Simulation summary

When C$_{24}$H$_{20}$CdN$_{10}$O$_6$ (P$\bar{1}$) is calculated with r2SCAN+rVV10, the effective mass of holes in a direction inclined at 16° to [1$\bar{1}$0] is 1.2 m_e, the effective mass of holes in a direction inclined at 21° to [110] is 2.9 m_e and the m$_h$* (8° from c*) is 12 m_e.
When TlIn2GaF6 (R-3) is calculated with r2SCAN meta-GGA, the m$_h$* (ab plane) is 5.5 m_e and the c-axis hole effective mass is 0.80 m_e.
We ran r2SCAN+U+rVV10 on Cl6SrTiTl (Cc, No. 9) and found that its hole effective mass along the b axis is 4.5 m_e, its effective mass of holes in a direction inclined at 3° to [10$\bar{1}$] is 6.8 m_e and its effective mass of holes in a direction inclined at 24° to [101] is 13 m_e.
We ran r2SCAN meta-GGA on MoO$_7$SeZn$_2$ (P2$_1$) and found that its valence-band hole effective mass at an angle of 40° to c is 3.0 m_e, its hole effective mass along the b axis is 7.5 m_e and its hole mass 40° off the bc-plane normal is 8.2 m_e.
We ran r2SCAN meta-GGA on BaAl2O4 (Ama2) and found that its hole effective mass along the a axis is 1.2 m_e, its hole effective mass along the b axis is 1.5 m_e and its c-axis hole effective mass is 8.6 m_e.
When Au$_2$CaF$_8$ (I422) is calculated with r2SCAN meta-GGA, the m$_h$* (ab plane) is 3.0 m_e and the c-axis hole effective mass is 3.4 m_e.
When C16H13Br2ClN2O3 (P21) is calculated with r2SCAN+rVV10, the effective mass of holes in a direction inclined at 11° to [101] is 1.9 m_e, the hole effective mass along the b axis is 7.9 m_e and the effective mass of holes in a direction inclined at 8° to [10$\bar{1}$] is 16 m_e.
When Ag2CdSiTeSe3 (Cm) is calculated with r2SCAN+rVV10, the hole effective mass along the b axis is 0.36 m_e, the hole effective mass at 5 degrees from the crystallographic a direction is 1.9 m_e and the m$_h$* (5° from c*) is 3.1 m_e.
We ran r2SCAN+rVV10 on CrCsS$_4$U (P$\bar{1}$) and found that its effective mass of holes in a direction inclined at 3° to [110] is 2.8 m_e and its effective mass of holes in a direction inclined at 3° to [1$\bar{1}$0] is 6.8 m_e.
We ran r2SCAN+rVV10 on Al$_2$MgTe$_4$ (R$\bar{3}$m) and found that its m$_h$* (ab plane) is 1.1 m_e.
When CsLiPbF6 (P312) is calculated with r2SCAN meta-GGA, the m$_h$* (ab plane) is 8.3 m_e and the c-axis hole effective mass is 4.6 m_e.
We ran r2SCAN+rVV10 on Br$_5$CdLiRb$_2$ (Cmc2$_1$) and found that its hole effective mass along the a axis is 1.2 m_e and its c-axis hole effective mass is 17 m_e.
We ran r2SCAN+rVV10 on GdScH2Cl4 (P-6m2) and found that its m$_h$* (ab plane) is 2.9 m_e and its c-axis hole effective mass is 10 m_e.
When TlInNpCl6 (P42nm) is calculated with r2SCAN+rVV10, the m$_h$* (ab plane) is 1.9 m_e and the c-axis hole effective mass is 0.85 m_e.
When Co$_3$Cr$_4$O$_{24}$P$_6$ (P$\bar{1}$) is calculated with r2SCAN+U, the hole effective mass along the a axis is 2.6 m_e and the m$_h$* (31° from c*) is 42 m_e.
When MoNaO$_6$Si$_2$ (C2/c) is calculated with r2SCAN+U, the hole effective mass along [101] is 2.6 m_e.
We ran r2SCAN meta-GGA on GaKP2S7 (C2, No. 5) and found that its hole effective mass along the b axis is 1.3 m_e, its hole mass 19° off the bc-plane normal is 1.8 m_e and its valence-band hole effective mass at an angle of 19° to c is 11 m_e.
We ran r2SCAN meta-GGA on F$_6$ITl (R$\bar{3}$m) and found that its m$_h$* (ab plane) is 1.1 m_e and its c-axis hole effective mass is 8.3 m_e.
When BaAg2GeSe3S (P1) is calculated with r2SCAN+rVV10, the m$_h$* (12° from c*) is 0.33 m_e, the effective mass of holes in a direction inclined at 14° to [1$\bar{1}$0] is 0.36 m_e and the effective mass of holes in a direction inclined at 9° to [110] is 0.67 m_e.
We ran r2SCAN+rVV10 on Br$_7$Cs$_3$Mg$_2$ (I4/mmm) and found that its m$_h$* (ab plane) is 3.2 m_e and its c-axis hole effective mass is 33 m_e.
We ran r2SCAN meta-GGA on CsF$_6$ScSn (P3) and found that its m$_h$* (ab plane) is 3.0 m_e and its c-axis hole effective mass is 24 m_e.
When Ag$_3$AmF$_7$ (Cm) is calculated with r2SCAN meta-GGA, the hole effective mass along the b axis is 5.7 m_e, the valence-band hole effective mass at an angle of 16° to c is 6.8 m_e and the hole mass 16° off the bc-plane normal is 19 m_e.
When PdSnS4 (C2/m) is calculated with r2SCAN+rVV10, the hole effective mass at 5 degrees from the crystallographic a direction is 0.32 m_e, the m$_h$* (5° from c*) is 1.7 m_e and the hole effective mass along the b axis is 1.8 m_e.
When BaGa$_2$Te$_4$ (P4/nbm) is calculated with r2SCAN+rVV10, the m$_h$* (ab plane) is 0.82 m_e and the c-axis hole effective mass is 0.62 m_e.